First-principles data

Q: What does DFT-PBEsol give for the band of the Ru-C stretch of CH bonded to two C and Ru (one mode per cell) at the reacting site before the step O-Ru(C5H5)* + H2O → O-Ru(OH)* + CpH (earlier: RuCp2 binds at O-H and loses Cp as CpH) on low-cristobalite SiO₂(101) (single-silanol coverage: 4.9 nm⁻²) (cell covering 1.6 square nanometres) (remark: such values missed their lab check in r2SCAN+rVV10; less sure, as it couples to atoms that were held)?
A: The harmonic frequency is 462 1/cm.